DFT results

[DFT (PBEsol)] La2LiCuZn4 [Amm2]: Debye temperature from elastic constants = 235.5 K
[BEEF-vdW] rhombohedral BiAlScLiO6 [R3, #146]: Debye temperature from elastic constants = 510.9 K